r2SCAN+SOC run on Ta2Si [I4/mcm], +1.6% axial strain in the [110] direction finished: volume = 16 Å^3/atom
RS-DDH run on oxammite (C2H10N2O5), (100) biaxial strain, ε = +1.6% finished: calculated min. direct gap = 7.552 eV
rev-vdW-DF2 run on P [Pa-3] finished: median energy of optical excitations = 3.230 eV
HSE06 hybrid DFT run on Ba4CuAuAs2 [P4/mmm] finished: effective mass of electrons = 0.16 m0
r2SCAN-L run on Ni2Te [Cmcm] finished: near-Fermi-level density of states (DOS, window half-width ≈ 0.2 eV) = 1.230 states/eV per atom
DFT (PBEsol) run on YbTlS2 [P6_3/mmc], in the CsYbS2 lattice finished: bulk modulus B_0 = 30 GPa
DFT (PBEsol) run on Pb5HgSe3Te3 [P3m1] finished: ΔH_f = -0.4 eV/atom
HSE06 hybrid DFT run on HgMgCd4Se4Te2 [Pmm2], at 1.5 GPa finished: a-axis length = 4.396 Å, unit-cell parameter b = 4.400 Å, c-axis length = 18.47 Å, crystallographic density D_x = 5.790 g/cm3, mean nearest-neighbour (NN) spacing = 2.657 Å, shortest Cd–X distance (X in the first shell) = 2.646 Å
mTASK run on CsScSe2O8 [P-3m1] (remark: doubtful) finished: effective mass of electrons = 1.15 m0
optPBE-vdW run on Na2VS2F [C2/m] finished: magnetic moment per atom = 0.0 Bohr magnetons per atom
mTASK run on Ga3In5P4As4 [Cm], (010) biaxial strain, ε = +1.5% finished: calculated min. direct gap = 1.062 eV
HSE03 run on CoV [Pm-3m], -1.5% axial strain in the [111] direction finished: magnetic moment per atom = 1.0 Bohr magnetons per atom